With BEEF-vdW, we obtain for Cu3LaGe (Cm, No. 8) an energy of formation of -0.33 eV per atom.
With DFT-HSE06, we obtain for AlCd3ScO6 (R3m, No. 160) (under an applied pressure of 8 GPa) a calculated smallest direct gap of 2.218 eV.